First-principles data

compound & symmetry & system & theory & remark & result \\
\hline
fluorinated monoclinic HfO2(-111), with 18.3 F per nm² & - & surface O atom (bonded to 3 Hf; 3.2 Å below the adsorbate-free surface's top heavy atom) beside intact adsorbed AlMe2(OiPr), coverage 0.76 per nm² & r2SCAN on r2SCAN+rVV10 geometries & the surface is metastable, as it has a lower form; a bond of the surface opens & Bader effective charge of oxygen in the ground state -1.26 e; q$_{Bader}$(O) with the core hole (hole charge included) -0.77 e \\
beta-Si$_{3}$N$_{4}$ (0001) surface bearing 6.0 NH$_{2}$ and 6.0 NH per nm² & - & etch step (*N)2SiF2 + HF(g) + H2O(g) → (*N)SiF3 + *NH + H2O(g) (HF breaking the Si-N back bond, with H2O as the proton's relay; once the site has reacted with 1 HF; the site also has a dative bond to *NH2), 1.50 nm² surface cell & r2SCAN+rVV10 & not checked against measurements; a proton is already shared or passed in the adsorbed state & coadsorption energy of the two molecules before reaction (negative = bound) -1.44 eV \\
α-cristobalite SiO2(101) with 4.9 single silanols per nm² & - & reaction O-H* + SnCl4 → O-SnCl3* + HCl (first ligand exchange), 1.63 nm² cell & HSE06-D3(BJ)//r2SCAN+rVV10 with a ωB97M-V cluster correction & not checked against measurements & energy of adsorption of the unreacted species (exothermic taken as negative) -0.71 eV; final-state energy with the by-product desorbed, referenced to the isolated reactants 0.14 eV; net energy change for adsorption plus surface reaction, starting from separated reactants and excluding product desorption -0.21 eV; ΔE for desorption of the volatile product 0.35 eV \\
amorphous In-Zn mixed oxide with a molar In-to-Zn ratio of 2:1 & - & In atom (bonded to 6 O; to 5 O without the defect; 3.70 Å from the defect) at an O vacancy (charge +2; the missing O was bonded to 4 In and 1 Zn; nearest metals Zn at 2.3 Å, In at 2.4 Å, In at 2.4 Å, In at 2.5 Å and In at 2.8 Å) & LAK on r2SCAN geometries & such values missed their lab check, which had only other elements; a learned potential made the glass; includes a lasting rearrangement of the glass & nuclear quadrupole interaction constant C_Q(¹¹⁵In) 162 MHz \\
reaction Ni(iPr-dad)2* → Ni(CH3CH(CH3)NCHCHNC(CH3)CH3)(iPr-dad)* + H* on Ni/Si-terminated NiSi(111) precovered with 1.3 N(CH3)2 per nm² & - & 1.54 nm² cell, iPr-dad: 1,4-diisopropyl-1,4-diazabutadiene & RPBE//rev-vdW-DF2 & - & TS energy shift, covered minus clean surface, gas-referenced 0.89 eV \\
non-crystalline In–Ga–Zn oxide with [In]:[Ga]:[Zn] = 5:1:6 & - & O atom (bonded to 3 In and 1 Zn; 2.82 Å from the defect) at interstitial H (charge -1; as a hydroxyl; nearest metals Zn at 2.6 Å, In at 2.7 Å, Ga at 2.8 Å, In at 2.9 Å and In at 2.9 Å) & r2SCAN & not checked against measurements; a learned potential made the glass; it may ionize in a larger cell; metals trap two of the electrons, and in HSE06 such forms are almost never as stable as charge +1; without the cell's charged background, about 0.2 eV higher per unit of positive charge; with the core hole its sign may differ & initial-state O 1s core-level binding energy shift relative to the O average in the defect-free film 0.01 eV; initial-state O 1s core-level binding energy shift relative to the same atom in the defect-free structure -0.06 eV \\
Sn-alloyed polar Pca2₁ Hf$_{0.5}$Zr$_{0.5}$O$_{2}$ with Sn on 6.25% of cation sites & - & film orientation (001), biaxial strain 0%, one Hf$_{15}$Zr$_{15}$Sn$_{2}$O$_{64}$ SQS, switching path: uniform, via Pbcm, oxygen through the cation planes & PBEsol & not checked against measurements & ferroelectric switching barrier 153.4 meV per formula unit; energy of the switched state relative to the initial state, with the dopant sites unchanged 0.5 meV per formula unit; P$_{sp}$ (half the switching charge along c) 68.6 μC/cm² \\
zirconium interstitial in amorphous W$_{4}$N & - & initially placed in the largest voids and relaxed, averaged over sites & r2SCAN & not checked against measurements; a learned potential made the glass; the glass settled further at some sites & solution energy referenced to bulk Zr 0.17 eV \\
Co & Fm$\bar{3}$m, cubic & sulfur interstitial, FM state, most stable position, S 6-fold coordinated to Co, S chemical potential from S$_{2}$(g) & RPBE & not checked against measurements & solution energy without ZPE correction 1.39 eV; heat of solution with zero-point correction 1.45 eV \\
single Y adatom on monolayer WSe$_{2}$ & - & - & r2SCAN+rVV10 & this method missed its lab check on barriers & lowest hopping diffusion barrier 0.515 eV \\
O3 adsorbed on Ir(211) precovered with 1.6 hfac per nm² & - & 1.82 nm² cell, hfac: hexafluoroacetylacetonate & r2SCAN+rVV10//rev-vdW-DF2 & the same calculation in rev-vdW-DF2 missed its lab check on clean surfaces; an adsorbed state may be short-lived; only a state on top of the layer, and a chemisorbed one may have been missed; it may split as it lands & adsorption energy E$_{ads}$ (negative = bound) -0.27 eV \\
zincblende BP & - & titanium interstitial, charge state +1, 3 unpaired electrons, free-carrier scattering neglected & HSE06 (partly with r2SCAN force constants) + T-matrix and Boltzmann transport & the same calculation in r2SCAN missed its lab check on dopants that give free carriers; leaves out scattering by the defect's spin or reorientation & κ$_{ph}$ (T = 300 K, n$_{def}$ = 1 × 10¹⁷ cm⁻³) 534 W/mK; k$_{L}$ (300 K, defect conc. 1e18 cm⁻³) 518 W/mK; lattice thermal conductivity at room temperature for a defect concentration of 1 × 10¹⁹ cm⁻³ 415 W/mK; lattice thermal conductivity at room temperature for a defect concentration of 1 × 10²⁰ cm⁻³ 199 W/mK; lattice part of the thermal conductivity at room temperature with 1 × 10²¹ defects per cm³ 70.0 W/mK \\